Simulation summary

gaseous BiBr⁻ (doublet, anion of: bismuth monobromide) was studied in ωB97X-D3(BJ), where its Bi–Br interatomic distance equals 2.689 angstrom.